Calculated properties

| Compound | Space group | Functional | Result |
|---|---|---|---|
| SrRuNiO$_6$ | P312, #149 | PBEsol | elastic constant C13 65.84 GPa; elastic constant C33 112.8 GPa; elastic constant C44 33.26 GPa; largest spin moment on one atom 0.929 μB; Poisson's ratio (Hill average) 0.368; longitudinal speed of sound in a polycrystal 5.398 km/s |
| Ba$_2$BiI | R$\bar{3}$m, #166 | PBEsol | elastic constant C13 15.47 GPa; elastic constant C33 25.23 GPa; elastic constant C44 15.71 GPa; Poisson's ratio (Hill average) 0.263; longitudinal speed of sound in a polycrystal 2.567 km/s; transverse speed of sound in a polycrystal 1.457 km/s |
| Zr2NbPd | P4/mmm | PBEsol | elastic constant C13 109.1 GPa; elastic constant C33 186.2 GPa; elastic constant C44 58.95 GPa; Poisson's ratio (Hill average) 0.359; longitudinal speed of sound in a polycrystal 4.864 km/s; transverse speed of sound in a polycrystal 2.281 km/s |
| Pb$_2$TaRuO$_6$ | R$\bar{3}$, #148 | PBEsol | elastic constant C13 162.1 GPa; elastic constant C33 243.1 GPa; elastic constant C44 69.16 GPa; largest spin moment on one atom 0.637 μB; Poisson's ratio (Hill average) 0.387; longitudinal speed of sound in a polycrystal 5.007 km/s |
| Fe$_2$PtB$_2$ | P4/mbm, #127 | r2SCAN | elastic constant C13 164.7 GPa; elastic constant C33 229.2 GPa; elastic constant C44 119.8 GPa; largest spin moment on one atom 2.726 μB; Poisson's ratio (Hill average) 0.297; longitudinal speed of sound in a polycrystal 5.734 km/s |
| MnCo$_5$Ga$_2$ | I4/mmm, #139 | PBEsol | elastic constant C13 174.6 GPa; elastic constant C33 267.0 GPa; elastic constant C44 137.2 GPa; largest spin moment on one atom 2.807 μB; Poisson's ratio (Hill average) 0.317; longitudinal speed of sound in a polycrystal 5.937 km/s |
| LaH$_2$I | R$\bar{3}$m, #166 | rVV10 | elastic constant C13 11.03 GPa; elastic constant C33 46.65 GPa; elastic constant C44 10.32 GPa; Poisson's ratio (Hill average) 0.255 |
| BaGaAl | P-6m2 | PBEsol | elastic constant C13 17.39 GPa; elastic constant C33 64.06 GPa; elastic constant C44 25.03 GPa; Poisson's ratio (Hill average) 0.233; longitudinal speed of sound in a polycrystal 4.060 km/s; transverse speed of sound in a polycrystal 2.394 km/s |
| IrCo6 | P-6m2 | PBEsol | elastic constant C13 130.8 GPa; elastic constant C33 438.9 GPa; elastic constant C44 108.0 GPa; largest spin moment on one atom 1.675 μB; Poisson's ratio (Hill average) 0.284 |
| AuZn$_2$Ga | P4/mmm, #123 | PBEsol | elastic constant C13 81.85 GPa; elastic constant C33 246.4 GPa; elastic constant C44 46.69 GPa; Poisson's ratio (Hill average) 0.389 |
| Rh$_3$CoNi$_{12}$ | P4/mmm, #123 | PBEsol | elastic constant C13 190.4 GPa; elastic constant C33 320.4 GPa; elastic constant C44 148.3 GPa; largest spin moment on one atom 1.811 μB; Poisson's ratio (Hill average) 0.302 |
| MgRuGa | I4mm | PBEsol | elastic constant C13 61.04 GPa; elastic constant C33 99.04 GPa; elastic constant C44 76.23 GPa; Poisson's ratio (Hill average) 0.232; longitudinal speed of sound in a polycrystal 4.991 km/s; transverse speed of sound in a polycrystal 2.949 km/s |